First-principles data

| formula | case | functional | remark | core-level O 1s binding-energy shift (relative to its element's mean in the defect-free film) [eV] |
|---|---|---|---|---|
| InGaZnO₄ in a low-density amorphous state at 5.53 g/cm³ | O atom (neighbours Zn at 1.93 Å (which has 4 O), Zn at 2.01 Å (4 O), In at 2.17 Å (5 O), In at 2.43 Å (5 O)), defect-free, quenched sample 1 | HSE06 ΔSCF on r²SCAN geometries | not checked against measurements; a learned potential made the glass | 0.04 |